CdZn3O4 (space group Amm2) by GGA-PBE → hole mass (harmonic mean over directions) 0.234 m_e, shear modulus (Hill average) 28.78 GPa, Young's modulus (Hill average) 79.33 GPa, Poisson's ratio (Hill average) 0.378, longitudinal speed of sound in a polycrystal 5.179 km/s
Pb<sub>4</sub>HfZrSn<sub>2</sub>O<sub>12</sub> (space group #38), under biaxial strain of +1% in the (100) plane by GGA-PBEsol → hole mass (harmonic mean over directions) 0.630 m_e, energy relative to the unstrained cell 2.270 meV/atom, mean in-plane stress, positive in tension 2.579 GPa
SnGe<sub>3</sub>O<sub>8</sub> (space group #71), uniaxial [010] strain of +2.4% by PBE+D3 → hole mass (harmonic mean over directions) 1.377 m_e
Cd<sub>4</sub>P<sub>6</sub>ICl (space group #5), under biaxial strain of +1.6% in the (010) plane by r²SCAN → hole mass (harmonic mean over directions) 0.566 m_e, energy relative to the unstrained cell 2.675 meV/atom, mean in-plane stress, positive in tension 1.279 GPa
InAlSeTe (space group #156) by rev-vdW-DF2 → hole mass (harmonic mean over directions) 0.325 m_e
Ba<sub>2</sub>BiNbO<sub>6</sub> (space group #25) by GGA-PBE → hole mass (harmonic mean over directions) 0.897 m_e
Na<sub>5</sub>InSe<sub>2</sub>S<sub>2</sub> (space group #4), uniaxial [001] strain of +1% by GGA-PBEsol → hole mass (harmonic mean over directions) 0.557 m_e, energy relative to the unstrained cell 0.113 meV/atom, uniaxial stress, positive in tension 0.212 GPa
WO<sub>3</sub> (space group #61), +2% [001] uniaxial strain, lateral dimensions fixed by GGA-PBE (remark: doubtful) → hole mass (harmonic mean over directions) 1.683 m_e